First-principles data

PET-OMAD-S (machine-learned potential) run on Ga6SbAs5 (space group Cm, monoclinic) finished: Voigt–Reuss–Hill shear modulus = 29.89 GPa, isotropic Young's modulus in the Voigt–Reuss–Hill (VRH) scheme = 76.18 GPa, highest zone-center phonon frequency of the computed cell = 257.7 cm-1, mixing enthalpy with respect to R-3m GaSb and R-3m GaAs = 7.713 meV per atom, ν (Hill average) = 0.274, HV (empirical estimate) = 4.514 GPa
PBEsol run on Ba2PCl (space group R-3m, rhombohedral) finished: Voigt–Reuss–Hill shear modulus = 17.20 GPa, isotropic Young's modulus in the Voigt–Reuss–Hill (VRH) scheme = 43.52 GPa, elastic stiffness constant C11 = 60.14 GPa, elastic stiffness constant C12 = 19.86 GPa, elastic stiffness constant C13 = 21.35 GPa